DFT results

formula, symmetry, functional, result
YNi3Cu9, C2/m, r²SCAN, distance between the nearest nickel and copper atoms 2.38 Å; nearest-neighbour spacing d(Cu–Cu) 2.39 Å; distance between the nearest yttrium and copper atoms 2.92 Å
BaPdCuSi2, I-4m2, r²SCAN, distance between the nearest copper and silicon atoms 2.50 Å; distance between the nearest palladium and silicon atoms 2.50 Å; distance between the nearest barium and palladium atoms 3.35 Å
Rb2SrMnI6, R-3, r²SCAN+U+rVV10, distance between the nearest manganese and iodine atoms 2.91 Å; distance between the nearest strontium and iodine atoms 3.23 Å; distance between the nearest rubidium and iodine atoms 3.63 Å
MgScS2, R-3m, r²SCAN, distance between the nearest magnesium and sulfur atoms 2.58 Å; distance between the nearest scandium and sulfur atoms 2.63 Å
Sc3ZrCu4, P4/mmm, r²SCAN, distance between the nearest scandium and copper atoms 2.80 Å; distance between the nearest zirconium and copper atoms 2.83 Å
Sc6MnCo5, Immm, r²SCAN, distance between the nearest scandium and cobalt atoms 2.71 Å; distance between the nearest scandium and manganese atoms 2.80 Å
LaRh6GeSb3, P-6m2, r²SCAN, distance between the nearest rhodium and germanium atoms 2.53 Å; distance between the nearest rhodium and antimony atoms 2.60 Å; distance between the nearest lanthanum and antimony atoms 3.21 Å
TmMn2, P6_3/mmc, r²SCAN, nearest-neighbour spacing d(Mn–Mn) 2.71 Å; distance between the nearest thulium and manganese atoms 3.20 Å
GaMo3Se3, P6_3/m, r²SCAN, distance between the nearest molybdenum and selenium atoms 2.62 Å; distance between the nearest gallium and selenium atoms 3.26 Å
Ta2Ni2GeSi, Pmc2_1, r²SCAN, distance between the nearest nickel and silicon atoms 2.27 Å; distance between the nearest nickel and germanium atoms 2.34 Å; distance between the nearest tantalum and silicon atoms 2.63 Å
NaTl2IrO6, R3, r²SCAN, distance between the nearest iridium and oxygen atoms 1.94 Å; distance between the nearest thallium and oxygen atoms 2.20 Å; distance between the nearest sodium and oxygen atoms 2.26 Å
Sr5Ca3, Cmmm, r²SCAN, distance between the nearest strontium and calcium atoms 4.11 Å; nearest-neighbour spacing d(Sr–Sr) 4.18 Å
Y2CrAgC, P4/mmm, r²SCAN, distance between the nearest chromium and carbon atoms 1.95 Å; distance between the nearest yttrium and carbon atoms 2.51 Å; distance between the nearest yttrium and silver atoms 3.18 Å
Ba8Bi6O21, P-1, r²SCAN, distance between the nearest bismuth and oxygen atoms 2.03 Å; distance between the nearest barium and oxygen atoms 2.49 Å
Mg3In5, I4/mmm, r²SCAN, nearest-neighbour spacing d(In–In) 3.19 Å; distance between the nearest magnesium and indium atoms 3.19 Å
Zr3Ti2Ga3, P6_3/mcm, r²SCAN, nearest-neighbour spacing d(Ti–Ti) 2.75 Å; distance between the nearest zirconium and gallium atoms 2.77 Å
YCu2Al4, Pnma, r²SCAN, distance between the nearest copper and aluminum atoms 2.45 Å; distance between the nearest yttrium and aluminum atoms 2.97 Å
Y2NiCuC, P4/mmm, r²SCAN, distance between the nearest nickel and carbon atoms 1.81 Å; distance between the nearest yttrium and carbon atoms 2.47 Å; distance between the nearest yttrium and copper atoms 3.06 Å
Tl2CaPtO6, P21/c, r²SCAN, distance between the nearest platinum and oxygen atoms 1.97 Å; distance between the nearest calcium and oxygen atoms 2.23 Å; distance between the nearest thallium and oxygen atoms 2.23 Å
Ra2CrNpO6, Fm-3m, r²SCAN+U, distance between the nearest chromium and oxygen atoms 2.05 Å; distance between the nearest neptunium and oxygen atoms 2.15 Å; distance between the nearest radium and oxygen atoms 2.97 Å
Cs2KAlBi2, Ibam, r²SCAN+rVV10, distance between the nearest aluminum and bismuth atoms 2.85 Å; distance between the nearest potassium and bismuth atoms 3.50 Å; distance between the nearest cesium and bismuth atoms 3.79 Å
Na3Tl3MnBr8, R-3m, r²SCAN+U+rVV10, distance between the nearest manganese and bromine atoms 2.73 Å; distance between the nearest sodium and bromine atoms 2.93 Å; distance between the nearest thallium and bromine atoms 3.28 Å
Tl2CuF4, I4/mmm, r²SCAN+U, distance between the nearest copper and fluorine atoms 1.89 Å; distance between the nearest thallium and fluorine atoms 2.85 Å
HoTeI, Pmmn, r²SCAN+rVV10, distance between the nearest holmium and iodine atoms 3.01 Å; distance between the nearest holmium and tellurium atoms 3.03 Å